Simulation summary

r2SCAN meta-GGA gives BaAgSb in No. 194 a heat of formation of -0.9 eV per atom.
HSE06 hybrid DFT predicts that LiNbFePb in No. 216 has a calculated Eg of 1.4 eV.
vdW-DF2 predicts that Hf2Fe3As2 in No. 160 (remark: doubtful) has a CBM effective mass of 1.06 m₀.
DFT-LDA predicts that BaCuSi2 in No. 63 has a calculated Eg of 0.0 eV.
GFN1-xTB (tight binding) gives ZrMoSe4 in No. 8 a V/N of 22 Å^3/atom.
PET-OMat-S (machine-learned potential) predicts that Co2CuSn in No. 38 has a Hill shear modulus of 51.79 GPa, an E_VRH of 138.4 GPa, a highest Gamma-point phonon wavenumber of the calculated cell of 252.6 cm-1, a VRH Poisson's ratio of 0.337, a longitudinal acoustic velocity (polycrystalline average) of 4.737 km s⁻¹ and a shear sound speed (polycrystalline) of 2.352 km s⁻¹.
r2SCAN meta-GGA predicts that Y2FeAu in No. 123 (remark: doubtful) has a magnetic moment of 0.4 μB per atom.
HSE06 hybrid DFT gives AgAuAl2 in Pm (3 + 3 superlattice) a heat of formation of -0.2 eV per atom.
r2SCAN meta-GGA predicts that Sr2Ag2Pd2ZnGe3 in No. 3 (2/2 superlattice) has a calculated Eg of 0.0 eV.
DFT-LDA predicts that PdTeSe in No. 164 (2/2 superlattice) has a V/N of 21 Å^3/atom.
r2SCAN meta-GGA gives Mn2CoIrPt4 in P4/mmm (1 + 1 superlattice) (remark: doubtful: the cell isn't fully relaxed) a bulk modulus B of 195 GPa.
r2SCAN+SOC predicts that TaNb2In in No. 10 (1/1 superlattice) has an average DOS within approximately ±0.4 eV of the Fermi level of 0.661 states/eV per atom.